Simulation summary

LAK on r2SCAN geometries gives an H atom (neighbours Ga at 1.53 Å (which has 3 O); nearest O at 2.58 and 2.63 Å) at an O vacancy holding one H (charge +1; as H on metal; the missing O was bonded to 1 In and 3 Zn; nearest metals Zn at 1.9 Å, Zn at 2.3 Å, In at 2.6 Å, Zn at 2.9 Å and Ga at 3.2 Å) in amorphous InGaZnO4 (cooled at 270 K/ps) (remark: such values missed their lab check, which had only other elements; a learned potential made the glass; includes a lasting rearrangement of the glass) a quadrupole coupling C_Q of ²H of 0.094 MHz and a field-gradient asymmetry η of 0.02.

LAK on r2SCAN geometries predicts that an H atom (neighbours Ga at 1.60 Å (which has 4 O), Ga at 1.66 Å (4 O); nearest O at 2.27 and 2.30 Å) at interstitial H (charge -1; as H on metal; nearest metals Ga at 1.6 Å, Ga at 1.7 Å, Ga at 2.9 Å, Ga at 3.1 Å and Ga at 3.2 Å) in amorphous mixed oxide of indium, gallium and zinc in the atomic proportions 1:4:1 (remark: such values missed their lab check, which had only other elements; a learned potential made the glass; usually not the lowest form at this charge) has a quadrupole coupling C_Q of ²H of 0.107 MHz and a field-gradient asymmetry η of 0.17.

LAK on r2SCAN geometries gives an H atom (of a hydroxyl; nearest O at 1.002 and 1.57 Å; its O has Zn at 2.01 Å (which has 4 O), In at 2.17 Å (5 O), In at 2.30 Å (6 O)) at interstitial H (charge +1; as a hydroxyl; nearest metals Zn at 2.2 Å, Ga at 2.5 Å, In at 2.7 Å, In at 2.7 Å and In at 2.7 Å) in amorphous mixed oxide of indium, gallium and zinc in the atomic proportions 5:1:3 (remark: such values missed their lab check, which had only other elements; a learned potential made the glass; the structure isn't a minimum in HSE06) a quadrupole coupling C_Q of ²H of 0.185 MHz and a field-gradient asymmetry η of 0.03.

r2SCAN predicts that an H atom (of a hydroxyl; nearest O at 0.983 and 1.96 Å; its O has In at 2.11 Å (which has 6 O), In at 2.14 Å (6 O)) at interstitial H (charge -1; as a hydroxyl; nearest metals In at 2.6 Å, Ga at 2.7 Å, In at 2.7 Å, In at 3.1 Å and Zn at 3.2 Å) in amorphous mixed oxide of indium, gallium and zinc in the atomic proportions 10:1:1 (remark: such values missed their lab check, which had only other elements; a learned potential made the glass; metals trap two of the electrons, and in HSE06 such forms are almost never as stable as charge +1; includes a lasting rearrangement of the glass) has a quadrupole coupling C_Q of ²H of 0.242 MHz and a field-gradient asymmetry η of 0.07.

HSE06 on r2SCAN geometries predicts that an H atom (neighbours Zn at 1.69 Å (which has 3 O), In at 1.87 Å (4 O); nearest O at 2.77 and 2.78 Å) at an O vacancy holding two H (charge +2; as one H on metal and a hydroxyl; the missing O was bonded to 2 In and 2 Zn; nearest metals Zn at 2.0 Å, In at 2.1 Å, In at 2.6 Å, Zn at 3.0 Å and Zn at 3.0 Å) in amorphous In-Zn oxide (In:Zn = 1:2) (remark: such values missed their lab check, which had only other elements; a learned potential made the glass) has a quadrupole coupling C_Q of ²H of 0.060 MHz and a field-gradient asymmetry η of 0.37.

LAK on r2SCAN geometries predicts that an H atom (of a hydroxyl; nearest O at 0.975 and 1.86 Å; its O has Zn at 2.05 Å (which has 5 O), In at 2.16 Å (6 O), In at 2.63 Å (6 O)) at interstitial H (charge +1; as a hydroxyl; nearest metals Zn at 2.4 Å, Ga at 2.5 Å, In at 2.6 Å, In at 2.9 Å and Ga at 3.0 Å) in amorphous In-Ga-Zn oxide (In:Ga:Zn = 3:2:1) (remark: such values missed their lab check, which had only other elements; a learned potential made the glass) has a quadrupole coupling C_Q of ²H of 0.260 MHz and a field-gradient asymmetry η of 0.05.

LAK on r2SCAN geometries predicts that an H atom (of a hydroxyl; nearest O at 0.980 and 2.24 Å; its O has In at 2.19 Å (which has 6 O), In at 2.23 Å (6 O), In at 2.40 Å (5 O)) at interstitial H (charge +1; as a hydroxyl; nearest metals In at 2.6 Å, In at 2.6 Å, In at 2.9 Å, In at 3.2 Å and Ga at 3.4 Å) in amorphous oxide of In and Ga in the atomic ratio 2:1 (remark: such values missed their lab check, which had only other elements; a learned potential made the glass) has a quadrupole coupling C_Q of ²H of 0.258 MHz and a field-gradient asymmetry η of 0.04.

HSE06 on r2SCAN geometries gives an H atom (neighbours Ga at 1.66 Å (which has 3 O), In at 1.88 Å (4 O); nearest O at 2.72 and 2.79 Å) at an O vacancy holding two H (charge 0; as two H on metals; the missing O was bonded to 2 In and 1 Ga; nearest metals Ga at 1.8 Å, In at 2.1 Å, Zn at 3.0 Å, In at 3.2 Å and Zn at 3.4 Å) in amorphous mixed oxide of indium, gallium and zinc in the atomic proportions 5:1:6 (remark: such values missed their lab check, which had only other elements; a learned potential made the glass; includes a lasting rearrangement of the glass) a quadrupole coupling C_Q of ²H of 0.071 MHz and a field-gradient asymmetry η of 0.34.

HSE06 on r2SCAN geometries gives an H atom (of a hydroxyl; nearest O at 0.987 and 1.69 Å; its O has Ga at 1.87 Å (which has 4 O), Zn at 1.98 Å (4 O)) at interstitial H (charge +1; as a hydroxyl; nearest metals Zn at 2.4 Å, Ga at 2.4 Å, In at 2.4 Å, Ga at 2.8 Å and In at 2.8 Å) in amorphous In-Ga-Zn oxide (In:Ga:Zn = 1:2:1) (remark: such values missed their lab check, which had only other elements; a learned potential made the glass) a quadrupole coupling C_Q of ²H of 0.220 MHz and a field-gradient asymmetry η of 0.12.

r2SCAN gives an H atom (neighbours In at 1.90 Å (which has 4 O), In at 2.05 Å (5 O); nearest O at 2.66 and 2.71 Å) at an O vacancy holding one H (charge -1; as H on metal; the missing O was bonded to 4 In; nearest metals In at 2.1 Å, In at 2.3 Å, In at 2.3 Å, In at 2.6 Å and Ga at 3.1 Å) in amorphous oxide of In and Ga in the atomic ratio 1:1 (remark: such values missed their lab check, which had only other elements; a learned potential made the glass; it may ionize in a larger cell; metals trap two of the electrons, and in HSE06 such forms are almost never as stable as charge +1) a quadrupole coupling C_Q of ²H of 0.048 MHz and a field-gradient asymmetry η of 0.33.

LAK on r2SCAN geometries predicts that an H atom (neighbours Ga at 1.65 Å (which has 3 O), Zn at 1.94 Å (3 O); nearest O at 2.65 and 2.81 Å) at an O vacancy holding one H (charge +1; as H on metal; the missing O was bonded to 2 Ga and 2 Zn; nearest metals Ga at 1.9 Å, Zn at 2.1 Å, Zn at 2.5 Å, Ga at 3.0 Å and Zn at 3.1 Å) in amorphous In-Ga-Zn oxide (In:Ga:Zn = 1:3:6) (remark: such values missed their lab check, which had only other elements; a learned potential made the glass) has a quadrupole coupling C_Q of ²H of 0.050 MHz and a field-gradient asymmetry η of 0.55.

HSE06 on r2SCAN geometries predicts that an H atom (neighbours Zn at 1.69 Å (which has 3 O), In at 1.90 Å (4 O); nearest O at 2.60 and 2.60 Å) at interstitial H (charge -1; as H on metal; nearest metals Zn at 1.7 Å, In at 1.9 Å, Ga at 2.9 Å, Zn at 3.4 Å and Zn at 3.5 Å) in amorphous mixed oxide of indium, gallium and zinc in the atomic proportions 1:1:2 (remark: such values missed their lab check, which had only other elements; a learned potential made the glass; usually not the lowest form at this charge; the sign means little, as η is near 1) has a quadrupole coupling C_Q of ²H of 0.041 MHz and a field-gradient asymmetry η of 0.90.